DFT results

SnS2/PbBi2Te4 van der Waals heterostructure by r²SCAN+rVV10 with HSE06 band edges (remark: this method failed a lab check: barrier for holes) -> valence band offset (PbBi2Te4 relative to SnS2) 1.63 eV
HfNBr/WSi2N4 van der Waals heterostructure by r²SCAN+rVV10 with HSE06 band edges (remark: this method failed a lab check: barrier for holes) -> valence band offset (WSi2N4 relative to HfNBr) 1.33 eV
MoTe2/HfNCl van der Waals heterostructure by r²SCAN+rVV10 with HSE06 band edges (remark: this method failed a lab check: barrier for holes) -> valence band offset (HfNCl relative to MoTe2) -2.45 eV
Mo0.75W0.25Se2/WSSe van der Waals heterostructure by r²SCAN+rVV10 with HSE06 band edges (remark: this method failed a lab check: barrier for holes) -> valence band offset (WSSe relative to Mo0.75W0.25Se2) 0.285 eV
MoSTe on ZrS2 by r²SCAN+rVV10 with HSE06 band edges (remark: unreliable, as it has next to no gap; this method failed a lab check: barrier for holes) -> valence band offset (ZrS2 relative to MoSTe) -1.74 eV
BiITe/SnS2 van der Waals heterostructure by r²SCAN+rVV10 with HSE06 band edges (remark: this method failed a lab check: barrier for holes) -> valence band offset (SnS2 relative to BiITe) -1.52 eV
CaI2 on HfS2 by r²SCAN+rVV10 with HSE06 band edges (remark: this method failed a lab check: barrier for holes) -> valence band offset (HfS2 relative to CaI2) 0.185 eV
WTeS/MoTeSe van der Waals heterostructure by r²SCAN+rVV10 with HSE06 band edges (remark: this method failed a lab check: barrier for holes) -> valence band offset (MoTeSe relative to WTeS) 0.236 eV
YOBr/HfS2 van der Waals heterostructure by r²SCAN+rVV10 with HSE06 band edges (remark: this method failed a lab check: barrier for holes) -> valence band offset (HfS2 relative to YOBr) 1.14 eV
Mo0.5W0.5Se2 on WTe2 by r²SCAN+rVV10 with HSE06 band edges (remark: this method failed a lab check: barrier for holes) -> valence band offset (WTe2 relative to Mo0.5W0.5Se2) 0.699 eV
PtSTe/Mo0.5W0.5S2 van der Waals heterostructure by r²SCAN+rVV10 with HSE06 band edges (remark: this method failed a lab check: barrier for holes) -> valence band offset (Mo0.5W0.5S2 relative to PtSTe) -1.01 eV
CH on SiH by r²SCAN+rVV10 with HSE06 band edges (remark: this method failed a lab check: barrier for holes) -> valence band offset (SiH relative to CH) -0.195 eV
Mo0.25W0.75Se2/HfSe2 van der Waals heterostructure by r²SCAN+rVV10 with HSE06 band edges (remark: this method failed a lab check: barrier for holes) -> valence band offset (HfSe2 relative to Mo0.25W0.75Se2) -0.484 eV
BiITe/PbFI van der Waals heterostructure by r²SCAN+rVV10 with HSE06 band edges (remark: this method failed a lab check: barrier for holes) -> valence band offset (PbFI relative to BiITe) -1.17 eV
HfNCl on GaS by r²SCAN+rVV10 with HSE06 band edges (remark: this method failed a lab check: barrier for holes) -> valence band offset (GaS relative to HfNCl) 0.673 eV
InOBr/SnS van der Waals heterostructure by r²SCAN+rVV10 with HSE06 band edges (remark: this method failed a lab check: barrier for holes) -> valence band offset (SnS relative to InOBr) 2.79 eV
Mo0.75W0.25Se2 on BiClTe by r²SCAN+rVV10 with HSE06 band edges (remark: this method failed a lab check: barrier for holes) -> valence band offset (BiClTe relative to Mo0.75W0.25Se2) -0.419 eV
BiOCl on MoSi2N4 by r²SCAN+rVV10 with HSE06 band edges (remark: this method failed a lab check: barrier for holes) -> valence band offset (MoSi2N4 relative to BiOCl) 2.25 eV
WTe2 on SnSe by r²SCAN+rVV10 with HSE06 band edges (remark: this method failed a lab check: barrier for holes) -> valence band offset (SnSe relative to WTe2) 0.0589 eV
WSTe/GeBi2Te4 van der Waals heterostructure by r²SCAN+rVV10 with HSE06 band edges (remark: unreliable, as it has next to no gap; this method failed a lab check: barrier for holes) -> valence band offset (GeBi2Te4 relative to WSTe) -0.654 eV
MgPSe3 on ZrNI by r²SCAN+rVV10 with HSE06 band edges (remark: this method failed a lab check: barrier for holes) -> valence band offset (ZrNI relative to MgPSe3) 1.21 eV
PtSeS/GeSe van der Waals heterostructure by r²SCAN+rVV10 with HSE06 band edges (remark: this method failed a lab check: barrier for holes) -> valence band offset (GeSe relative to PtSeS) 1.44 eV
CdCl2/MoS2 van der Waals heterostructure by r²SCAN+rVV10 with HSE06 band edges (remark: this method failed a lab check: barrier for holes) -> valence band offset (MoS2 relative to CdCl2) 2.68 eV
PtSe2 on WSeTe by r²SCAN+rVV10 with HSE06 band edges (remark: this method failed a lab check: barrier for holes) -> valence band offset (WSeTe relative to PtSe2) 1.03 eV
ZrSe2 on WSe2 by r²SCAN+rVV10 with HSE06 band edges (remark: this method failed a lab check: barrier for holes) -> valence band offset (WSe2 relative to ZrSe2) 0.710 eV
BiOCl on MoO3 by r²SCAN+rVV10 with HSE06 band edges (remark: this method failed a lab check: barrier for holes) -> valence band offset (MoO3 relative to BiOCl) -1.44 eV
PtS2/WSe2 van der Waals heterostructure by r²SCAN+rVV10 with HSE06 band edges (remark: this method failed a lab check: barrier for holes) -> valence band offset (WSe2 relative to PtS2) 1.62 eV
YOI/Bi2Se3 van der Waals heterostructure by r²SCAN+rVV10 with HSE06 band edges (remark: this method failed a lab check: barrier for holes) -> valence band offset (Bi2Se3 relative to YOI) 0.558 eV
WSe2/WSTe van der Waals heterostructure by r²SCAN+rVV10 with HSE06 band edges (remark: this method failed a lab check: barrier for holes) -> valence band offset (WSTe relative to WSe2) 0.569 eV
In2Se3-oct on GaS by r²SCAN+rVV10 with HSE06 band edges (remark: this method failed a lab check: barrier for holes) -> valence band offset (GaS relative to In2Se3-oct) 0.0340 eV
ZrSeS/HfS2 van der Waals heterostructure by r²SCAN+rVV10 with HSE06 band edges (remark: this method failed a lab check: barrier for holes) -> valence band offset (HfS2 relative to ZrSeS) -0.626 eV
ZrNI/HfSeS van der Waals heterostructure by r²SCAN+rVV10 with HSE06 band edges (remark: this method failed a lab check: barrier for holes) -> valence band offset (HfSeS relative to ZrNI) -0.760 eV